Simulation summary

W3B2 [P4/mbm], (201) surface
functional: r2SCAN
remark: on (201), with the saddle 0.25 eV below the gas
activation barrier E_a for dissociative adsorption of H2O(g) calculated with the r2SCAN functional: 0.00 eV

ScIn2 [Cmmm], (010) surface
functional: r2SCAN
remark: on (010), with the saddle 0.11 eV below the gas
activation barrier E_a for dissociative adsorption of H2O(g) calculated with the r2SCAN functional: 0.00 eV

hexagonal Ti6SiC4 (0001) [P63/mmc]
functional: the study of a molecule's splitting in DFT (r2SCAN, on a path from the gas that only a learned potential relaxed)
remark: on (0001)
activation barrier E_a for dissociative adsorption of H2O(g) calculated with the r2SCAN functional: 0.00 eV

cubic Ti3TaN (100) [Pm-3m]
functional: r2SCAN
remark: on the TiTa side of (100), with the saddle 0.78 eV below the gas
activation barrier E_a for dissociative adsorption of H2O(g) calculated with the r2SCAN functional: 0.00 eV